Calculated properties

* LaHgPb (P63/mmc): r²SCAN magnetic moment 0.00 μB/atom